Calculations on Cd₅HgS₆ (space group P3m1) with MACE-MPA-0 (machine-learned potential) yield a cell volume per atom of 26.5 Å3/atom.

With GGA-PBEsol, we obtain for Pb₂SnTiO₆ (space group Fm-3m) (remark: without LO-TO splitting) a top zone-centre optical mode of 798 cm^-1.

With LAK, we obtain for Ba₂RuNbO₆ (space group P4/mmm) (ε_[110] = +3%, uniaxial) a net magnetization of 0.11 μ_B/atom.

Calculations on CuPt-ordered In₀.₅Ga₀.₅Sb (-1.5% (0001) biaxial strain) with GGA-PBEsol yield a frequency of the lowest Γ-point optical mode (negative values denote imaginary frequencies) of 33.48 cm^-1.

Calculations on A-type Y2O3 (space group P-3m1) with GGA-PBE yield a static dielectric constant of 21.8. Experiment gives Y2O3 (Ia-3) a static permittivity of 15 (gate dielectric).

Calculations on Sr₂TiSnO₆ (space group P4/mmm) (under 2 GPa) with HSE06+D3(BJ)-ATM yield a computed E_g^dir of 3.913 eV.

With GGA-PBE, we obtain for V₄Co₂C (space group Fd-3m) a cell volume per atom of 11.5 Å3/atom.

With LDA (VWN), we obtain for TiNbS3Se (space group P3m1) an average DOS within approximately ±0.2 eV of the Fermi level of 0.516 states/eV per atom.

Calculations on KLaRu₂O₆ (space group P4/mmm) (applied [110]–[001] shear of +3.6%) with AM05 (remark: doubtful) yield a net magnetization of 0.00 μ_B/atom.

Calculations on NbPBr (space group P-6m2) (+0.75% (0001) biaxial strain) with rev-vdW-DF2 (remark: doubtful) yield an average DOS within approximately ±0.2 eV of the Fermi level of 0.423 states/eV per atom.

Calculations on Sn₂LaTaO₆ (space group C2/m) with GGA-PBE yield a density of 6.785 g cm⁻³, a mean NN distance of 2.098 angstrom, an a-axis lattice constant of 9.986 angstrom, a b of 5.778 angstrom, a unit-cell parameter c of 6.641 angstrom and a lattice angle β of the conventional cell of 123.4 degrees.

Calculations on TaSi₄C₃Ge₂ (space group P3m1) with GFN1-xTB (tight binding) (remark: without LO-TO splitting) yield a top zone-centre optical mode of 755 cm^-1.